Simulation summary

compound; symmetry; system; method; remark; result
scission of the Si-O bond of Si(OH)3-OSi(CH3)3 by acid hydrolysis with H3O⁺ in aqueous medium, with Si(OH)3-OSi(CH3)3 a cluster model of a silylated oxide or low-k film; -; 1 M etchant, 3 more waters treated explicitly, associative channel; LC-ωPBE-D3(BJ)/SMD//B3LYP-D4; "this method missed its lab check; probably too high, as the hydronium must stay beside the bond"; "Gibbs free energy barrier at 25 °C (largest rise from the reactants or any preceding minimum) 90.9 kJ/mol; base-10 logarithm of the per-bond Eyring rate in s⁻¹ at 25 °C and an etchant concentration of 1 mol L⁻¹ -3.1"
BN; F-43m; Sc on B's site, in the growth that favours it most, with chemical potentials relative to the elements of -2.06 eV for Sc and -0.33 eV for B; r2SCAN with HSE06 band edges; "not converged with the cell's size; not checked against measurements"; "ΔEf(q = 0) with the Fermi energy at the VBM 7.58 eV; defect formation energy at mid-gap 7.58 eV"